DFT results

compound & symmetry & case & method & remark & lowest principal value of the migration dipole tensor, P_saddle − ⟨P_ground⟩ with the ground state averaged over its orientations (positive when it dilates the lattice) [eV] & middle eigenvalue of ΔP = P_saddle − ⟨P_ground state⟩, with ⟨ ⟩ the average over orientations (positive for lattice expansion) [eV] & maximum eigenvalue of the elastic dipole difference P_saddle − ⟨Pgs⟩, with ⟨ ⟩ the average over orientations (positive = expansive) [eV] \\
\hline
tetragonal germanium dioxide & - & migration of the Ta_Ge–V_Ge pair, path: the lowest for long-range travel along one line, charge -3 & DFT (PBEsol) & not checked against measurements & 1.9 & 13.3 & 15.1 \\
alpha-Al2O3 & R-3c & V migration by the interstitial mechanism, path: the lowest for long-range travel along one line, charge +2 & DFT (PBEsol) & the supercell may bias an open shell's anisotropy; not checked against measurements & 1.4 & 8.7 & 20.6 \\